Computed values

## WRu$_{2}$Ir (Cmcm), wavelength: 633, thickness: 10
r2SCAN meta-GGA results
minimum plasma frequency over polarization directions: 4.76 eV
intermediate-to-maximum principal plasma frequency ratio: 0.94
reflectance at 633 nm: 58 %
plasmonic quality factor −ε$_{1}$/ε$_{2}$ at 633 nm: 0.00
CIE 1976 lightness (L*): 82
a* value: -1